Computed values

Compound, Space group, System, Theory, Remark, Result
hydrogenation of hfac* by H2O* to hfacH* and OH* on Ir(100), -, "Hhfac: hexafluoroacetylacetone (enol), hfac: hexafluoroacetylacetonate", harmonic transition-state theory on RPBE//rev-vdW-DF2, a lower minimum lies just before the saddle, "log10 of the forward rate constant in s⁻¹ (200 °C, per site at unit coverages) 7.6; log10 of the forward rate constant in s⁻¹ (300 °C, per site at unit coverages) 8.1; log10 of the forward rate constant in s⁻¹ (400 °C, per site at unit coverages) 8.5"
protolysis reaction NbI5(g) + (CH3)2NNH2(g) → Nb(CH3N(CH3)NH)I4(g) + HI(g), -, -, r2SCAN-D4//ωB97X-D3(BJ), the same calculation in ωB97M-V missed its lab check on transition metals' reaction enthalpies, reaction enthalpy at 298 K -33.3 kJ/mol
bare Co(0001), -, "band of the bend of CH bonded to two C and two Co (the lower in wavenumber of 2 such; one mode per cell) at the reacting site after the step aniline → NHPh* + H* (aniline dissociates at a bond to H), 0.8 nm² cell", GGA-PBEsol, such values missed their lab check in r2SCAN+rVV10; the product may have lower forms, harmonic wavenumber 831 cm-1
amorphous indium gallium oxide with an atomic In:Ga ratio of 1:2, -, "O atom (bonded to 3 Ga at 1.83 to 1.91 Å), defect-free, quenched sample 5", HSE06 on r2SCAN geometries, such values missed their lab check; a learned potential made the glass, quadrupole coupling C_Q of ¹⁷O 4.98 MHz
reaction Zr(CH3O)* → Zr* + CH3O* on Al-terminated D023-ZrAl3(110), -, -, RPBE//rev-vdW-DF2, this method puts whole depositions too far uphill, reaction energy (each species adsorbed separately) 0.72 eV
magnesia (MgO), Fm-3m, "cobalt incorporated on the magnesium sublattice, net spin 3 μB at charge 0 and 2 μB at charge -1", DD-r2SCAN, such values missed their lab check, "relaxation energy (charge 0, from the geometry of charge -1) 1.28 eV; Huang Rhys factor (charge 0, from the geometry of charge -1) 16; effective phonon energy (charge 0, along the 0/-1 configuration coordinate) 74 meV; relaxation energy (charge -1, from the geometry of charge 0) 1.27 eV; Huang Rhys factor (charge -1, from the geometry of charge 0) 16; effective phonon energy (charge -1, along the 0/-1 configuration coordinate) 73 meV"
4H-silicon carbide, -, "germanium incorporated on the carbon sublattice, 4H polytype, hexagonal (h) C site, charge +1, 1 unpaired electron", r2SCAN + T-matrix, "not checked against measurements; the defect's scattering is probably a little low; a charged defect's resonance can depend on the cell's size; leaves out scattering by the defect's spin or reorientation; rough, as its electronic state depends on the k-points", "lowest resonant phonon-scattering frequency (sharp or broad, from the scattering phase shifts) 4.9 THz"
hydroxyl-terminated α-Al2O3(0001) at a bridging OH coverage of 15.3 nm⁻², -, "C atom (in C5H5Ru; bonded to H, 2 C and Ru; one of 5 alike) of the adsorbed product of the step O-H* + RuCp2 → O-Ru(C5H5)* + CpH, coverage 0.73 per nm²", HSE06 ΔSCF on r2SCAN+rVV10 geometries, not checked against measurements; the product may have lower forms, "core-level C 1s binding-energy shift (relative to C bonded to H, 2 C and Ru in gaseous RuCp2) -0.94 eV"